## SnS-type monolayer of SnSiSe₂ (Si and Se above, Sn and Se below), optimized after seeding polar displacements
LDA results
remark: not checked against measurements; another form is lower than the polar one
VBM relative to the vacuum level above: -4.766 eV
CBM vs. vacuum (top surface): -4.262 eV

## β-Si3N4 in P63/m, Hf on Si's site next to interstitial O, net spin 1 μB at charge -1 and 0 μB at charge -2, in a metastable form at charge -2
r²SCAN results
remark: one charge is never the lowest (negative U); such values missed their lab check
emission bandwidth at 0 K for electron capture by a center of charge -1: 0.64 eV
emission bandwidth at 0 K for hole capture by a center of charge -2: 0.45 eV